Calculated properties

HISS gives a Ga dangling bond with three N back-bonds and added NH2 near the Si3N4 interface on the polar faces of GaN (d = 0.6 Å into GaN, interface 1: Ga-polar GaN(0001)/Si3N4) (remark: one site in one model; the site was built around H, so may be tight; a lower structure may be missing; its depth differs with its charge; not checked against measurements) a ΔE_pass vs. N2 and H2 molecules, Fermi level at the GaN midgap (exothermic < 0) of -0.59 eV and a reaction energy for defect + NH3 → passivated defect + 1/2 H2 (negative if exothermic), Fermi level at midgap of GaN of 0.63 eV.
r2SCAN + T-matrix and Boltzmann transport predicts that a substitutional Mo impurity at the Zn site in ZnO (zinc oxide) (orientation-averaged, defect charge +2, spin moment 2 μB, concentration 1·10²⁰ cm⁻³, neglecting scattering by free electrons and holes) (remark: this method missed its lab check on dopants that give free carriers; the defect's scattering is probably a little low; leaves out scattering by the defect's spin or reorientation; rough, as an atom is too loosely held to be harmonic; its structure depends on the supercell's size) has a κ_lat at 300 K with the defect modeled as a pure force-constant perturbation of 26.9 W/(m·K).
B2GP-PLYP-D3(BJ)//ωB97X-D3(BJ) gives the gas-phase dissociative electron attachment e⁻ + Zr(SiH3)(NMe2)3 → Zr(SiH3)(NMe2)2 + NMe2⁻ (remark: not checked against measurements) a thermochemical threshold at 0 K of 3.70 eV.
RPBE//rev-vdW-DF2 gives the reaction Rh(CH2CHCH2)(CO)2* → Rh(CH2CHCH)(CO)2* + H* on Al/Rh-terminated RhAl(110) precovered with 15.8 Al per nm² (1.01 nm² cell) (remark: the surface itself rearranges) a transition-state energy relative to the adsorbed reactant of 1.94 eV and an ETS relative to the gas-phase reactant of 1.46 eV.